| crystal | symmetry | case | theory | transition level above valence band (+1/0) [eV] | transition level below conduction band (+1/0) [eV] |
|---|---|---|---|---|---|
| hexagonal Ca2CuZn2P3 | P6_3/mmc | magnesium replacing copper | DFT-HSE06 | 0.86 | 0.02 |